compound & system & method & remark & computed gap of the cell at Γ (before the molecule comes) [eV] & computed gap of the cell at Γ (with the molecule beside it, before it reacts) [eV] & computed gap of the cell at Γ (at the transition state) [eV] & computed gap of the cell at Γ (in the product) [eV] \\
\hline
a-Si:H with 10 at.% H (H12Si108 model) & reaction Si-H + HBr → Si-Br + H2 of one molecule with one Si-H bond, at one 1.5 Å bond picked as typical, with the attacked Si bonded to H at 1.50, Si at 2.33, Si at 2.35 and Si at 2.48 Å, and the leaving H to 1 Si & PBE0-D3(BJ) on r²SCAN+rVV10 geometries & a learned potential made the glass & 2.23 & 2.23 & 2.22 & 2.21 \\